First-principles data

| Compound | Space group | experiment | Theory | Result |
|---|---|---|---|---|
| Mo2TiSr3O9 | C2 | - | r2SCAN+U and PBEsol+U | elastic modulus c44 107 GPa; elastic modulus c55 113 GPa; elastic modulus c66 92.4 GPa; elastic modulus c15 28.4 GPa; elastic modulus c25 -22.3 GPa; elastic modulus c35 4.4 GPa |
| lithium sodium tetraborate | Fdd2 | - | r2SCAN | elastic modulus c11 139 GPa; elastic modulus c12 32.6 GPa; elastic modulus c13 37.2 GPa; elastic modulus c22 144 GPa; elastic modulus c23 61.5 GPa; elastic modulus c33 76.7 GPa |
| Ga2Te2Se | Cc | - | r2SCAN+rVV10 and r2SCAN | elastic modulus c11 53.6 GPa; elastic modulus c12 14.2 GPa; elastic modulus c13 17.3 GPa; elastic modulus c22 37.4 GPa; elastic modulus c23 23.8 GPa; elastic modulus c33 89.8 GPa |
| sphalerite (zinc sulfide) | - | C11 107.9 GPa (cubic, single crystal, 298 K), C12 65.34 GPa (cubic, single crystal, 298 K), C44 46.13 GPa (sphalerite, 298 K) | r2SCAN | elastic modulus c11 108 GPa; elastic modulus c12 64.4 GPa; elastic modulus c44 50.1 GPa |
| ZrAg2Cs2Te4 | C222 | - | r2SCAN+rVV10 and r2SCAN | elastic modulus c11 44.6 GPa; elastic modulus c12 15.5 GPa; elastic modulus c13 11.0 GPa; elastic modulus c22 31.1 GPa; elastic modulus c23 15.9 GPa; elastic modulus c33 45.4 GPa |
| IrAg3F7 | Cm | - | PBEsol+U | elastic modulus c46 -8.1 GPa |
| ordered CdTe0.875Se0.125 | F-43m | - | r2SCAN+rVV10 and r2SCAN | elastic modulus c11 54.5 GPa; elastic modulus c12 38.7 GPa; elastic modulus c44 19.6 GPa |
| SnHgK2Se4 | I-42m | - | r2SCAN+rVV10 and r2SCAN | elastic modulus c11 44.5 GPa; elastic modulus c12 14.6 GPa; elastic modulus c13 11.8 GPa; elastic modulus c33 71.4 GPa; elastic modulus c44 12.1 GPa; elastic modulus c66 13.7 GPa |
| CsNa2Be6(BO3)5 | C2 | - | r2SCAN | elastic modulus c44 68.4 GPa; elastic modulus c55 61.3 GPa; elastic modulus c66 17.8 GPa; elastic modulus c15 -14.4 GPa; elastic modulus c25 8.0 GPa; elastic modulus c35 37.5 GPa |
| Cu4MnSi2S7 | C2 | - | r2SCAN and PBEsol+U | elastic modulus c11 130 GPa; elastic modulus c12 70.0 GPa; elastic modulus c13 53.6 GPa; elastic modulus c22 115 GPa; elastic modulus c23 70.8 GPa; elastic modulus c33 133 GPa |
| TaTiO4 | I41md | - | PBEsol+U | elastic modulus c11 460 GPa; elastic modulus c12 33.5 GPa; elastic modulus c13 151 GPa; elastic modulus c33 365 GPa; elastic modulus c44 93.3 GPa; elastic modulus c66 40.3 GPa |
| K3WO(SH)S3 | Pmn21 | - | r2SCAN+rVV10 and r2SCAN | elastic modulus c11 39.7 GPa; elastic modulus c12 12.6 GPa; elastic modulus c13 13.4 GPa; elastic modulus c22 40.2 GPa; elastic modulus c23 12.5 GPa; elastic modulus c33 37.5 GPa |
| Cu2WSe4 | P-42m | - | r2SCAN+rVV10 and r2SCAN | elastic modulus c11 95.0 GPa; elastic modulus c12 14.5 GPa; elastic modulus c13 9.1 GPa; elastic modulus c33 28.8 GPa; elastic modulus c44 9.1 GPa; elastic modulus c66 19.8 GPa |
| HgLiPO4 | P-421m | - | r2SCAN | elastic modulus c11 146 GPa; elastic modulus c12 111 GPa; elastic modulus c13 64.2 GPa; elastic modulus c33 83.4 GPa; elastic modulus c44 27.0 GPa; elastic modulus c66 63.7 GPa |
| Be2RbF5 | C2 | - | r2SCAN | elastic modulus c44 16.5 GPa; elastic modulus c55 20.7 GPa; elastic modulus c66 20.3 GPa; elastic modulus c15 6.0 GPa; elastic modulus c25 -15.3 GPa; elastic modulus c35 -0.9 GPa |
| sulvanite copper niobium selenide | - | - | r2SCAN | elastic modulus c11 82.6 GPa; elastic modulus c12 16.2 GPa; elastic modulus c44 20.5 GPa |
| Zn2P2S7 | C2 | - | r2SCAN | elastic modulus c11 65.1 GPa; elastic modulus c12 23.2 GPa; elastic modulus c13 9.5 GPa; elastic modulus c22 47.9 GPa; elastic modulus c23 11.1 GPa; elastic modulus c33 95.1 GPa |
| SnSbF5 | Cc | - | r2SCAN | elastic modulus c46 2.0 GPa |
| ordered Sr0.5Ca0.5GeN2 | I-4 | - | r2SCAN | elastic modulus c11 288 GPa; elastic modulus c12 75.6 GPa; elastic modulus c13 91.2 GPa; elastic modulus c33 119 GPa; elastic modulus c44 81.9 GPa; elastic modulus c66 35.5 GPa |
| lithium gallosilicate bromide sodalite (Ga3Li4Si3O12Br) | - | - | r2SCAN | elastic modulus c11 88.0 GPa; elastic modulus c12 44.8 GPa; elastic modulus c44 40.1 GPa |
| ordered Cu2Cd0.5Zn0.5SnS4 | P-42m | - | r2SCAN | elastic modulus c11 97.3 GPa; elastic modulus c12 65.0 GPa; elastic modulus c13 62.6 GPa; elastic modulus c33 97.6 GPa; elastic modulus c44 38.1 GPa; elastic modulus c66 42.5 GPa |
| Ni2ScSbO6 | R3 | - | PBEsol+U | elastic modulus c15 -3.6 GPa |
| Rb2TeSe2 | Cmc21 | - | r2SCAN+rVV10 and r2SCAN | elastic modulus c11 37.8 GPa; elastic modulus c12 10.9 GPa; elastic modulus c13 9.5 GPa; elastic modulus c22 34.2 GPa; elastic modulus c23 9.6 GPa; elastic modulus c33 33.5 GPa |
| FeCuP2O7 | P1 | - | PBEsol+U | elastic modulus c46 5.4 GPa |
| Ca4GeSe5 | I4 | - | r2SCAN+rVV10 and r2SCAN | elastic modulus c11 116 GPa; elastic modulus c12 26.5 GPa; elastic modulus c13 15.7 GPa; elastic modulus c33 115 GPa; elastic modulus c44 24.2 GPa; elastic modulus c66 36.4 GPa |
| RuAsP | Pmn21 | - | r2SCAN | elastic modulus c11 296 GPa; elastic modulus c12 119 GPa; elastic modulus c13 42.6 GPa; elastic modulus c22 363 GPa; elastic modulus c23 110 GPa; elastic modulus c33 446 GPa |
| GaScSr2S5 | Cmc21 | - | r2SCAN | elastic modulus c11 124 GPa; elastic modulus c12 28.2 GPa; elastic modulus c13 31.1 GPa; elastic modulus c22 72.7 GPa; elastic modulus c23 41.3 GPa; elastic modulus c33 74.3 GPa |
| Cu2CdSiSeS3 | Cm | - | r2SCAN | elastic modulus c44 40.3 GPa; elastic modulus c55 39.2 GPa; elastic modulus c66 18.7 GPa; elastic modulus c15 -0.8 GPa; elastic modulus c25 0.1 GPa; elastic modulus c35 -0.3 GPa |
| VCu3Te2S2 | Cmm2 | - | r2SCAN | elastic modulus c11 98.6 GPa; elastic modulus c12 23.9 GPa; elastic modulus c13 23.9 GPa; elastic modulus c22 69.9 GPa; elastic modulus c23 19.9 GPa; elastic modulus c33 73.3 GPa |
| RbLiCrO4 | P63 | - | r2SCAN | elastic modulus c11 46.4 GPa; elastic modulus c12 22.9 GPa; elastic modulus c13 22.6 GPa; elastic modulus c33 68.4 GPa; elastic modulus c44 21.0 GPa |
| Cu2SiSe2S | Cmc21 | - | r2SCAN | elastic modulus c11 121 GPa; elastic modulus c12 58.6 GPa; elastic modulus c13 43.8 GPa; elastic modulus c22 125 GPa; elastic modulus c23 44.6 GPa; elastic modulus c33 155 GPa |
| mercuric sulfate | Pmn21 | - | r2SCAN | elastic modulus c11 165 GPa; elastic modulus c12 60.8 GPa; elastic modulus c13 69.3 GPa; elastic modulus c22 85.9 GPa; elastic modulus c23 41.8 GPa; elastic modulus c33 93.4 GPa |